DFT results

Calculations on P63/m Si3N4(11-20) on F-43m ZnTe(110) with r²SCAN+rVV10 yield an interface separation energy of 1.17 J/m2, a closest atomic contact across the interface of 1.94 angstrom and an interface dipole barrier of 1.89 eV.